DFT results

Within DFT-r2SCAN, orthorhombic ZrPd2Pt (space group #63) is found to have a bulk modulus B of 202 GPa. Within DFT-PBEsol, tetragonal ThCo2Si2 (space group #139) is found to have an atomic volume of 15 Å³/atom.